First-principles data

an α″-Fe8N(101) slab (16.5 Å film) was studied in DFT (PBEsol), where its calculated bandgap energy equals 0.00 eV.